Computed values

- rock salt CaS in Fm-3m: GW (G0W0@PBEsol) calculated electronic band gap 3.91 eV [expt.: band gap 4.41 eV]
- NiCuAl in P3m1: r2SCAN Debye temperature ΘD from the average sound velocity 429.8 K
- Nb3TaN4 in P-6m2: AM05 formation energy from the elements -1.23 eV per atom
- IrAl3 in P6_3/mmc, (0001) biaxial strain, ε = -4.5%: WC calculated electronic band gap 0.00 eV